HSE06 hybrid DFT predicts that KBa3RhO6 [R-3c] has a calculated band gap of 1.32 eV.

r2SCAN+U predicts that Sr3Co2O5Cl2 [Imm2] has an electron effective mass of 4.70 electron masses.

r2SCAN meta-GGA gives Sc4AgAuGa2 [R-3m] a states at the Fermi level per eV per atom of its element (Sc 3d) of 0.81, a states at the Fermi level per eV per atom of its element (Ag 4d) of 0.086, a states at the Fermi level per eV per atom of its element (Au 5d) of 0.096, a states at the Fermi level per eV per atom of its element (Ga 4s) of 0.013 and a states at the Fermi level per eV per atom of its element (Ga 4p) of 0.16.

r2SCAN+rVV10 shifted to the HSE06 gap gives YAgS2 [R-3m] a refractive index at 589 nm (across c) of 2.33 and a refractive index at 589 nm (along c) of 2.50.

r2SCAN meta-GGA predicts that BaCuP [P6_3/mmc] has a shear modulus of 40.6 GPa, a Young's modulus of 100 GPa, a Poisson ratio of 0.24, a density of 5.51 g/cm³, a hydrostatic bulk modulus of 63.5 GPa and a universal anisotropy index of 0.06.

r2SCAN meta-GGA predicts that La8IrPd2 [C2/m] has a states at the Fermi level of 0.90 per eV per atom.

r2SCAN+rVV10 predicts that NaPtCl5 [C2/c] has a field gradient Vzz (Na) of -1.03 ×10²¹ V/m², a field gradient's asymmetry (Na) of 0.73, a quadrupole coupling size (Na) of 2.60 MHz and a highest NQR line (Na) of 1.41 MHz.

r2SCAN meta-GGA gives Co5Ni [C2/m] an elastic constant (C46) of 3.8 GPa.

r2SCAN meta-GGA gives Y12Rh6In [Im-3] a mean Bader basin volume (Y) of 20.0 Å³, a mean Bader basin volume (Rh) of 30.1 Å³ and a mean Bader basin volume (In) of 49.6 Å³.

r2SCAN meta-GGA predicts that Mn3Ni12Ag [P4/mmm] has an electrons per atom (filled shells, Mn 3d) of 5.7, a band centre from the Fermi level (filled shells, Mn 3d) of -2.53 eV, an electrons per atom (filled shells, Ni 3d) of 8.8, a band centre from the Fermi level (filled shells, Ni 3d) of -2.03 eV, an electrons per atom (filled shells, Ag 4d) of 9.8 and a band centre from the Fermi level (filled shells, Ag 4d) of -5.50 eV.

r2SCAN meta-GGA gives Rb3Bi2PaO9 [P-3m1] an electron density of states mass of 0.24 m_e, an effective density of conduction states at 300 K of 3e+18 per cm³, a distance to the next conduction band of 3.39 eV, a hole mass of 3.4 m_e, a hole density of states mass of 8.9 m_e and an effective density of valence states at 300 K of 6.6e+20 per cm³.

HSE06 hybrid DFT predicts that In2PaCl6 [P2_1/c] has a calculated band gap of 3.26 eV.

r2SCAN meta-GGA predicts that Y6Ru5Ga [Immm] has a states at the Fermi level per eV per atom of its element (Y 4d) of 0.23, a states at the Fermi level per eV per atom of its element (Ru 4d) of 0.30, a states at the Fermi level per eV per atom of its element (Ga 4s) of 0.035 and a states at the Fermi level per eV per atom of its element (Ga 4p) of 0.28.

r2SCAN meta-GGA gives WNiRh2 [I4/mmm] a states at Fermi level with spin-orbit coupling of 0.82 per eV per atom and a cohesive energy with spin-orbit coupling of 5.85 eV/atom.

r2SCAN+rVV10 predicts that C2H11N9O8 [Cc] has a mean Bader charge (C) of 1.83 e, a mean Bader charge (H) of 0.52 e, a mean Bader charge (O) of -0.55 e and a mean Bader charge (N) of -0.55 e.

r2SCAN+rVV10 gives double perovskite Cs2NaBiBr6 an energy above hull of 8 meV/atom, a cohesive energy of 2.97 eV/atom, a density of 4.46 g/cm³ and a formation energy with spin-orbit coupling of -1.521 eV/atom.